When TiRbCsF6 [No. 149] is calculated with DFT (r2SCAN), the mean Bader charge on cesium atoms is 0.95 e, the mean Bader charge on rubidium atoms is 0.92 e, the mean Bader charge on titanium atoms is 2.54 e and the mean Bader charge on fluorine atoms is -0.74 e. We ran r²SCAN+rVV10 on C10H17O2PS [No. 5] and found that its conduction-band effective mass is 2.70 m0. When OsHgCl5 [No. 2] is calculated with r²SCAN+rVV10, the volume is 25.3 Å^3/atom. When YPmTl2Se4 [No. 10] is calculated with r²SCAN+rVV10, the electron effective mass along a is 0.52 m0, the effective electron mass in the b direction is 0.67 m0 and the electron effective mass perpendicular to the ab plane is 6.4 m0. When Ir3Cr [No. 194] is calculated with DFT (r2SCAN), the size of the spin moment per chromium atom with spin-orbit interaction included is 1.96 μB, the size of the spin moment per iridium atom with spin-orbit interaction included is 0.32 μB and the net spin moment with SOC is 0.98 μB per formula unit. We ran hybrid DFT (HSE06) on HgCdSe2 [Cm] and found that its theoretical energy gap is 0.64 eV. We ran DFT (r2SCAN) on Ir3Ca2O8 [No. 12] and found that its energy above the convex hull is 55 meV per atom, its cohesive energy is 5.34 eV/atom, its ρ is 7.71 g/cc, its formation energy per atom including spin-orbit coupling is -1.653 eV/atom and its atomisation energy per atom including spin-orbit effects is 5.20 eV/atom. We ran DFT (r2SCAN) on Al10Pd2Sr [No. 63] and found that its mean Sr Bader volume is 17.6 Å^3, its mean Pd Bader volume is 28.1 Å^3 and its mean Al Bader volume is 14.8 Å^3. We ran hybrid DFT (HSE06) on Li4PN3 [No. 9] and found that its theoretical energy gap is 3.47 eV. When Ca2LaFe2GaO8 [Pm] is calculated with r²SCAN+U, the EFG V_zz (Ga) is 4.27 ×10²¹ V/m², the Ga-site field-gradient asymmetry parameter is 0.19, the magnitude of the Ga quadrupole coupling constant is 17.7 MHz and the highest nuclear quadrupole resonance frequency of gallium is 8.89 MHz. We ran r²SCAN+U on CrMn2K2O6 [No. 5] and found that its magnetic moment on the chromium atom is 2.40 μB. We ran DFT (r2SCAN) on YSc2In [P4/mmm] and found that its unscreened Drude plasma energy is 2.69 eV, its lowest of the three principal unscreened plasma energies is 2.46 eV, its energy of the lowest-lying plasmon is 12.93 eV, its LSPR quality factor −ε′/ε″ (λ = 633 nm) is 0.49, its solar absorptance α_s (opaque) is 44 % and its light transmittance τ_v of a 10 nm layer is 38 %. When ScLa3Sb4 [No. 13] is calculated with r²SCAN+rVV10, the mean La Bader volume is 24.0 Å^3, the mean Sc Bader volume is 13.5 Å^3 and the mean Sb Bader volume is 43.5 Å^3. When RuFe4Mn [No. 216] is calculated with DFT (r2SCAN), the n(Mn 3d) per atom summed over filled states is 5.4, the mean energy of the filled manganese 3d states measured from the Fermi level is -3.49 eV, the n(Fe 3d) per atom summed over filled states is 6.8, the mean energy of the filled iron 3d states measured from the Fermi level is -2.61 eV, the n(Ru 4d) per atom summed over filled states is 7.5 and the mean energy of the filled ruthenium 4d states measured from the Fermi level is -2.14 eV. We ran DFT (r2SCAN) on Hf4Fe2Ga5 [P2/m] and found that its resistivity × MFP, worst axis is 29.4 ×10⁻¹⁶ Ω m² and its spin polarization of the current is 29 %. When CsNaN2O6 [No. 15] is calculated with DFT (r2SCAN), the theoretical smallest direct band-gap energy E_g,dir is 3.88 eV. We ran DFT (r2SCAN) on Ga3Cu2Zr2 [No. 63] (remark: metallic, and in good metals electrons carry most of the heat) and found that its B/G ratio is 1.70, its v_l is 5.55 km/s, its shear-wave speed c_s is 3.19 km/s, its mean sound velocity v_m is 3.54 km/s, its T_Debye is 415 K and its minimum lattice contribution to the thermal conductivity is 1.0 W/(m·K). We ran r²SCAN+rVV10 on C26H30Cu2N4O10 [No. 2] and found that its B_0 is 19 GPa. We ran DFT (r2SCAN) on Rh6SmGe4 [No. 187] and found that its C11 is 302 GPa, its C12 is 133 GPa, its C13 is 154 GPa, its C33 is 277 GPa and its C44 is 96.4 GPa. We ran r²SCAN+rVV10 on HgUBr3 [R-3] and found that its closest U–Br contact distance is 2.93 Å and its closest Hg–U contact distance is 3.24 Å. When Ga2Cu2La [No. 129] is calculated with DFT (r2SCAN), the Drude plasma frequency is 4.94 eV, the root-mean-square Fermi velocity is 5.39 ×10⁵ m/s, the ρλ is 11.7 ×10⁻¹⁶ Ω m², the lowest free-carrier plasma energy is 4.19 eV, the max. plasma freq. is 5.27 eV and the figure of merit ρλ along the optimal transport axis is 10.2 ×10⁻¹⁶ Ω m². When Ni5MnS [No. 123] is calculated with DFT (r2SCAN) (remark: metallic, and in good metals electrons carry most of the heat), the B/G ratio is 2.25, the v_l is 6.00 km/s, the shear-wave speed c_s is 3.17 km/s, the mean sound velocity v_m is 3.54 km/s, the T_Debye is 467 K and the minimum lattice contribution to the thermal conductivity is 1.3 W/(m·K). We ran r²SCAN+rVV10 on C17H17I2N2P [No. 2] and found that its mean C Bader volume is 11.1 Å^3, its mean H Bader volume is 6.7 Å^3, its mean P Bader volume is 16.5 Å^3, its mean N Bader volume is 11.1 Å^3 and its mean I Bader volume is 47.6 Å^3. We ran DFT (r2SCAN) on HgAu2Rb8O [No. 2] and found that its mean Rb Bader volume is 42.1 Å^3, its mean Au Bader volume is 56.9 Å^3, its mean Hg Bader volume is 86.8 Å^3 and its mean O Bader volume is 22.7 Å^3.